DFT results

According to RPBE//r²SCAN+rVV10, the reaction Cl* + H* → HCl(g) (recombinative desorption) with one atom from each of two neighbouring top atoms that aren't dimerised (SiH-Cl and SiH-H) on otherwise hydrogen-terminated Si(001) 2x1 surface (periodic surface cell, 2.36 nm²) (remark: r2SCAN+rVV10 missed its lab check on barriers; a lower path may exist) has an activation barrier of 2.00 eV and a reverse activation energy from the adsorbed products of 1.51 eV. At the RPBE//r²SCAN+rVV10 level, the reaction O-H* + SiMe3(OMe) + H2O → O-SiMe3* + MeOH + H2O (first ligand exchange) on hydroxylated α-cristobalite SiO2(101) with 4.9 single silanols per nm² (periodic surface cell, 1.63 nm²) (remark: r2SCAN+rVV10 missed its lab check on barriers) shows an activation barrier relative to the adsorbed state of 1.71 eV, an apparent barrier referenced to separated reactants of 1.35 eV and a reverse activation energy from the adsorbed products of 1.68 eV.